Na₂BaSrB₂O₆ (space group C2/m, No. 12), ordered, space group C2/m, 40% unlike pairs
functional: SevenNet-l3i5 (machine-learned potential)
atomic volume: 13.4 Å3/atom